DFT results

crystal  space group  system  theory  remark  top zone-centre optical mode [1/cm]
AgAl8Pt3Ru4  #139  -  PET-OMat-S (machine-learned potential)  without LO-TO splitting  386
MoMnFeGa  P-43m  -  MACE-MPA-0 (machine-learned potential)  without LO-TO splitting  276
Ge3SeTe2  #71  -  AM05  without LO-TO splitting  136
GeSc2Te4  #82  -  PET-MAD-S 1.6 (machine-learned potential)  without LO-TO splitting  234
Ba3MnBi2O9  P-3m1  -  CHGNet 0.3.0 (machine-learned potential)  without LO-TO splitting  562
Li2NaRh3Te6  #148  -  MACE-MPA-0+D3(BJ) (machine-learned potential)  without LO-TO splitting  244
VRh2  I4/mmm  -  HSE  without LO-TO splitting  309
Y2CoAuO6  R-3  -  PET-OMat-S (machine-learned potential)  without LO-TO splitting  523
AuCu2Sn4  #166  -  PET-OMat-S (machine-learned potential)  without LO-TO splitting  169
SrLaFe2O5  P4/mmm  -  PET-OMat-S (machine-learned potential)  without LO-TO splitting  504
AgHSe  Cc  -  PET-OMAD-S (machine-learned potential)  without LO-TO splitting  2151
AlCFe2Ni  #123  -  GGA-PBEsol  without LO-TO splitting  722
Ti4Mo3  Cm  -  GGA-PBEsol  without LO-TO splitting  264
Cd3HgS3Se  Amm2  -  PET-OMat-S (machine-learned potential)  without LO-TO splitting  265
Co2FeNPd  #123  -  PET-OMat-S (machine-learned potential)  without LO-TO splitting  566
SiTiZr  #189  -  HSE  without LO-TO splitting  446
Cr6FeNi5  #71  -  PET-OMat-S (machine-learned potential)  without LO-TO splitting  269
Ru3Co4Ga  P4/mmm  -  MACE-MPA-0 (machine-learned potential)  without LO-TO splitting  211
IrSc2Zn  #225  -  PET-OMat-S (machine-learned potential)  without LO-TO splitting  250
NbSe5V  #129  -  PET-MAD-S 1.6 (machine-learned potential)  without LO-TO splitting  400
Zn7InN2  P4/mmm  -  MACE-MPA-0 (machine-learned potential)  without LO-TO splitting  436
β-brass (CuZn)  -  +1.5% biaxial strain in the (111) plane, other dimensions held  DFT-LDA  without LO-TO splitting  231
Br4CuSr  #140  -  SevenNet-0 (machine-learned potential)  without LO-TO splitting  190
Sn3SeTe2  P-3m1  +0.5% uniaxial strain along [0001]  r²SCAN  without LO-TO splitting  140
MgSn3  #221  -  r²SCAN  without LO-TO splitting  139
AuGa3O6  #2  -  MACE-MPA-0 (machine-learned potential)  without LO-TO splitting  676
FO4RbSe  #2  -  SevenNet-l3i5 (machine-learned potential)  without LO-TO splitting  914
Sn2ZnBi2  I4/mmm  -  GGA-PBEsol  without LO-TO splitting  184
InAlSb2  R3m  -  PET-OMAD-S (machine-learned potential)  without LO-TO splitting  306
Cs2TaOCl5  I4mm  -  MACE-MPA-0 (machine-learned potential)  without LO-TO splitting  889
HfV2N  P4/nmm  -  GGA-PBEsol  without LO-TO splitting  548
Cl5NbSTl2  #107  -  PET-MAD-S 1.6 (machine-learned potential)  without LO-TO splitting  471